Simulation summary

crystal	space group	system	theory	remark	result
missing O atom near the interface of amorphous Al2O3 with amorphous SiO2	-	6.1 Å into the amorphous SiO2 from interface 1, total charge 0, reaction: among the atoms of Si-Si + HF, a step that breaks F-H and forms Si-H and Si-F	RPBE	one path at one site in one model; may include a change elsewhere in the stack; the reactants have a lower arrangement; not checked against measurements	energy of the initial state relative to the neutral site alone and HF in the gas 0.39 eV
reaction Sc(acac)3* → Sc(CH3C(O)CHC(CH2)O)(acac)2* + H* on Al/Sc-terminated Al3Sc(111) precovered with 6.9 H per nm²	-	2.03 nm² cell, acac: acetylacetonate	harmonic transition-state theory on optB88-vdW//rev-vdW-DF2	the same calculation in rev-vdW-DF2 missed its lab check on clean surfaces' barriers; the search may have missed a lower arrangement of the layer; may be too fast, as any rise to the separated fragments isn't counted	log10 of the forward rate constant in s⁻¹ (200 °C) 2.6; log10 of the forward rate constant in s⁻¹ (300 °C) 4.1; log10 of the forward rate constant in s⁻¹ (400 °C) 5.2
hydroxylated anatase TiO2(001) surface (4.7 terminal OH/nm²)	-	Ti atom (in C2H8NOTi; bonded to O and N, and to 2 O of the surface) of the adsorbed product of the step (O)2Ti(NMe2)2* + H2O → (O)2Ti(NMe2)(OH)* + HNMe2 (earlier: Ti(NMe2)4 binds at O-H and loses NMe2 as HNMe2, then the grafted group loses NMe2 as HNMe2 to another O-H), surface coverage 0.78 nm⁻²	HSE06 ΔSCF on r2SCAN+rVV10 geometries	its lab check passed, but had no case like this; the real surface's full reconstruction is left out; one NMe2 had taken a further hydrogen beforehand, which the equation doesn't show; its calibration, in a metal, may not carry over; the product may have lower forms; less sure, as electrons probably drifted into a level that the hole pulls down; less sure for a transition metal in a compound	core-level Ti 2p3/2 binding energy (from the vacuum level of the adsorbate-free surface, calibrated to one measured line) 463.46 eV
α-quartz SiO2(0001) with 9.7 geminal silanols per nm²	-	reaction O-H* + Si2Cl6 → O-Si(SiCl3)Cl2* + HCl (first ligand exchange; SiCl3 = trichlorosilyl), 1.44 nm² cell	ωB97M-V//r2SCAN+rVV10	not checked against measurements	adsorption energy before reaction (negative if bound) -0.59 eV; reaction energy (from the separated reactants to the separated products) -0.30 eV; reaction energy (from the separated reactants to the separated products, at the best site found) -0.45 eV; reaction energy (from the separated reactants to the adsorbed products, before desorption) -0.60 eV; desorption energy of the gaseous product 0.30 eV
O interstitial near the interfaces of a Hf0.5Zr0.5O2/SiO2/Si(001) gate stack	-	0.9 Å into the amorphous SiO2 film, measured from interface 1 (top (001) surface of Si in contact with SiO2), bonds to Si: 2 at charge +1, 2 at charge -2	HSE	one site in one model; a metastable level; its rebonding leaves an atom further out short of a bond; the defect moves or rebonds away from this site; not converged with the cell's size; this method missed its lab check	transition level above valence band of Si (0/-1) 0.74 eV; transition level below conduction band of Si (0/-1) 0.38 eV; transition level above valence band of amorphous SiO2 (0/-1) 4.64 eV; transition level below conduction band of amorphous SiO2 (0/-1) 2.83 eV; transition level above valence band of amorphous Hf0.5Zr0.5O2 (0/-1) 3.85 eV; transition level below conduction band of amorphous Hf0.5Zr0.5O2 (0/-1) 1.46 eV
β-gallium(III) oxide	C2/m	Sr dopant on a Ga site, at the Ga site with 6 O neighbors (average distance 2.00 Å), spin moment 1 μB in the +2 charge state and 2 μB in the +1 charge state	DD-r2SCAN	the same atoms are lower as another defect; the spin is unsure; may be a broken-symmetry spin state	transition level above valence band (+2/+1) 0.92 eV; transition level below conduction band (+2/+1) 4.62 eV
CH3CCHCCH2 adsorbed on Al/Cu-terminated η2-CuAl(001) (axes b < c < a)	-	-	rev-vdW-DF2	this method missed its lab check	formation energy (against CH4(g) and H2(g)) 4.93 eV
ferroelectric LiNbO3	R3c	Co on Nb's site	r²SCAN	this charge state isn't settled	local moment on the Co atom (charge +5, in its PAW sphere) 0.97 μB; local moment on the Co atom (charge +3, in its PAW sphere) 0.85 μB; local moment on the Co atom (charge +1, in its PAW sphere) 1.47 μB; local moment on the Co atom (charge -3, in its PAW sphere) 2.63 μB
bare Ge(100), with buckled dimers (p(2×2))	-	etch step COF2(g) → COF (on 1 Ge) + F (on 1 Ge) (COF2 breaking its C-F bond), 1.28 nm² cell	rev-vdW-DF2//r2SCAN+rVV10	not checked against measurements; the path starts from an adduct; the saddle covers only a later part of the step	activation barrier (from the adsorbed state) 0.21 eV; transition-state energy (relative to the separated reactants) -0.23 eV; overall barrier (largest rise from any state to a later one) 0.21 eV
cubic BN (F-43m) with Ge on 1.56% of the B sites (1.3×10²¹ cm⁻³)	-	periodic array of neutral dopants, at the undoped r2SCAN lattice, no spin-orbit coupling	HSE06 on r2SCAN geometries	not checked against measurements	band velocity relative to the undoped band's (corrected for the array's band folding, at the Fermi surface) 1.01; spectral weight kept by the unfolded band (at the Fermi surface) 97 %; share of the band on Ge (at the Fermi surface) 6.4 %; share of the band on the replaced atom before doping (at the Fermi surface) 0.9 %
zinc-blende ZnS	F-43m	Pb dopant on a Zn site, spin-polarized, total moment 0 μB at charge state +2 and 1 μB at charge state +1	HSE	-	transition level above valence band (+2/+1) 0.66 eV; transition level below conduction band (+2/+1) 2.72 eV
Mo(110) with no preadsorbed species	-	band of the umbrella of CH3 bonded to three Mo (mixed with the antisymmetric deformation of CH3 bonded to three Mo; one mode per cell) at the reacting site after the step OMe* → O* + CH3* (earlier: OMe is adsorbed alone), 1.1 nm² supercell	rev-vdW-DF2	such values missed their lab check in r2SCAN+rVV10; the product may have lower forms	harmonic wavenumber 1261 cm-1
orthorhombic titanium monosilicide	Pnma	Li diffusing by the vacancy mechanism, on the Si site, paired with a V_Si, axes b < c < a	optB86b-vdW on r2SCAN geometries	not checked against measurements; activation energies built on it missed their lab check	migration barrier (along [010]) 2.31 eV; upper bound on the migration barrier (within the (001) plane) 2.76 eV; upper bound on the migration barrier (in all three dimensions) 2.87 eV; top of the highest hop in which the guest moves (above the lowest guest-vacancy pair) 2.31 eV
an O vacancy with added N near the interface of amorphous HfO2 on amorphous InGa3Zn2O8	-	1.0 Å into the amorphous HfO2 from interface 1	HSE	one site in one model; includes a wider rearrangement of the stack; a lower structure may be missing; the defect moves or rebonds away from this site; not checked against measurements	binding energy (positive if bound) relative to a free N atom (charge +2 before and after) 1.72 eV; binding energy (positive if bound) relative to a free N atom (Fermi level at the VBM of amorphous InGa3Zn2O8) 9.37 eV; binding energy (positive if bound) relative to a free N atom (Fermi level at mid-gap of amorphous InGa3Zn2O8) 5.08 eV
tetragonal titanium aluminide	P4/mmm	brittle cleavage parallel to the (110) crystallographic plane, L10-ordered, one face Al-terminated and the other Ti-terminated, cut across a 1.41 Å interplanar gap	r²SCAN	r2SCAN probably overstates the clean faces' magnetism	traction (at a rigid opening of 1.05 Å) 21.8 GPa; traction (at a rigid opening of 1.4 Å) 17.6 GPa; traction (at a rigid opening of 1.9 Å) 11.9 GPa; traction (at a rigid opening of 2.6 Å) 4.56 GPa; traction (at a rigid opening of 3.6 Å) 1.23 GPa
Al(N(CH3)2)3 adsorbed on Al-terminated θ-CuAl2(001) precovered with 3.3 (Cp) per nm²	-	1.83 nm² surface supercell	r2SCAN+rVV10//rev-vdW-DF2	the same calculation in rev-vdW-DF2 missed its lab check on clean surfaces; it binds differently on the clean surface	change in adsorption energy from the clean surface (positive if weaker) 1.93 eV